Calculated properties

When the (105) surface of Ba2ZnO2F2 (space group I4/mmm) (ending in half a plane of O over BaF, from the bulk band edges) is calculated with DFT (r2SCAN), the CBM depth below vacuum is 0.75 eV. When a NaPrTiO$_4$(100) slab (space group P4/nmm) (top layer NaPrTiO$_4$, then NaPrTiO$_4$, from the bulk band edges) is calculated with DFT (r2SCAN) (remark: 4f levels left out), the CBM depth below vacuum is 2.11 eV. We ran hybrid DFT (HSE06) on the (11-1) surface of Sn2OF5 (space group C2/m) (ending in F over F, F, Sn and F, from the bulk band edges) and found that its CBM depth below vacuum is 6.39 eV. When a CsUVO$_6$(001) slab (space group P2$_1$/c) (top layer O, then O and U, from the bulk band edges) is calculated with hybrid DFT (HSE06), the CBM depth below vacuum is 3.18 eV. We ran hybrid DFT (HSE06) on a rhombohedral LaAlO$_3$(10$\bar{1}$4) slab (top layer O, then LaAlO, from the bulk band edges) and found that its CBM depth below vacuum is 2.19 eV. When a rock-salt PbSe(111) slab (top layer a half-occupied layer of Pb, then Se, from the bulk band edges) is calculated with hybrid DFT (HSE06), the CBM depth below vacuum is 3.33 eV. In experiments on PbSe (Fm-3m), the electron affinity is 4.2 eV. When the (10-4) surface of KNdGeS4 (space group P21) (ending in K (out of K2Nd2Ge2) over S, half a plane of K2Nd2Ge2, 3 S, S, 3 S, KNd2Ge2 (out of K2Nd2Ge2) and 3 S, from the bulk band edges) is calculated with r2SCAN+rVV10 (remark: 4f levels left out), the CBM depth below vacuum is 1.59 eV. We ran DFT (r2SCAN) on the (0001) surface of Ba5Ru2O10 (space group P63/mmc) (ending in half a plane of O over Ba, from the bulk band edges) and found that its CBM depth below vacuum is 1.51 eV. When an ordered Sr$_{0.75}$Ca$_{0.25}$O(221) slab (space group Cmmm) (top layer SrCaO$_2$, then Sr$_2$O$_2$, from the bulk band edges) is calculated with hybrid DFT (HSE06), the CBM depth below vacuum is -0.11 eV. We ran r2SCAN+rVV10 on the (001) surface of orthorhombic CsPbBr3 (space group Pnma) (ending in 2 Br over Br, from the bulk band edges) and found that its CBM depth below vacuum is 3.29 eV. We ran DFT (r2SCAN) on a Sr$_2$YTaO$_6$(001) slab (space group I4/m) (top layer YTaO$_4$, then O, from the bulk band edges) and found that its CBM depth below vacuum is 0.94 eV. When a Sr$_3$Se$_2$S(10$\bar{1}$1) slab (space group P$\bar{3}$m1) (top layer a half-occupied layer of Sr, then Se, Sr and S, from the bulk band edges) is calculated with r2SCAN+rVV10, the CBM depth below vacuum is 1.78 eV.